DFT results

Compound  Symmetry  Case  observed  Functional  Bulk modulus [GPa]
ordered Sc0.5In0.5N  R3m, No. 160  -  -  MACE-MPA-0+D3(BJ) (machine-learned potential)  128
YTi3N4  Pm-3m, No. 221  -  -  DFT (PBEsol)  249
body-centered cubic Na  -  initial structure: BCC  bulk modulus = 6.8 GPa (300 K)  DFT (PBEsol)  9
α-CsCl  Pm-3m  -  bulk modulus = 17.4 GPa (shock wave)  DFT (PBE)  22
AlAs  -  [111] axis strained uniaxially by -0.5%  unstrained AlAs (zincblende, F-43m): bulk modulus = 77 GPa  DFT (PBEsol)  73
MgCN2  R-3m  +2.4% biaxial strain in the (0001) plane  -  DFT (PBEsol)  88
RbO2  I4/mmm, No. 139  -  -  DFT (PBEsol)  26
cubic BN  -  at 10 GPa  BN (cubic, F-43m) at ambient pressure: bulk modulus = 369 GPa  DFT (PBEsol)  423